First-principles data

interstitial O at the interface between SiO2 and Si0.5Ge0.5(001) strained to the Si lattice, 3.7 Å into the amorphous SiO2 from interface 2, bonded to 1 O + 1 Si at charge 0, bonded to 2 Si at charge -2 by DFT (r2SCAN) (remark: one site in one model; one charge is only metastable; its depth differs with its charge; the same calculation in HSE06 missed its lab check) → thermodynamic charge transition level ε(0/-1) referenced to the Si0.5Ge0.5 valence band maximum -0.83 eV